First-principles data

- OH on NH-covered TiN(111) (θ = 1 ML NH, next-layer N sites), coverage 1.08 per nm², intact: rev-vdW-DF2 (remark: not checked against measurements; an idealized termination; a bond of the surface opens) adsorption energy, defined as E(adsorbate/surface) − E(surface) − E(free adsorbate) -2.91 eV
- hydroxylated (1̄11) surface of monoclinic HfO₂ with 2.3 terminal OH/nm² and 2.3 bridging OH/nm², gain peak (mostly the O-H stretch of OH bonded to two Hf) in the infrared difference spectrum (after less before, reacting groups only, field normal to the surface, 20 cm-1 line width) of the step O-H* + SiMe3(NMe2) → O-SiMe3* + HNMe2, 1.3 nm² cell: r²SCAN+rVV10 (remark: such values missed their lab check in r2SCAN+rVV10; the product may have lower forms) harmonic vibrational wavenumber ν̃ 3747 1/cm